Computed values

Crystal; Case; Theory; Remark; Energy of the crystal that it was cut from relative to the bulk monoclinic (P21/c) phase [meV per cation]
t-HfO₂ (001) slab in vacuum (P42/nmc, 6 cation layers); bare surfaces, 2 × 1 lateral supercell, indices for lattice parameters 3.6, 3.6 and 5.2 Å; one-shot HSE06 on r2SCAN+rVV10 orbitals and geometries; not checked against measurements; 155.5
t-Hf₀.₅Zr₀.₅O₂ (001) slab in vacuum (P42/nmc, 2 cation layers); Miller indices refer to a 3.6 × 3.6 × 5.2 Å cell, alternating Hf and Zr planes, clean surfaces, symmetry-constrained; PBEsol on r2SCAN+rVV10 geometries; not checked against measurements; 106.7
freestanding (001)-oriented ZrO₂ thin film 6 cation layers thick, cut from the ferroelectric orthorhombic Pca2_1 phase; 2 H₂O added per 27 Å² cell on each of the two surfaces, polar c axis, (+) and (−) faces those of the as-cut slab; r2SCAN+rVV10; not checked against measurements; 34.8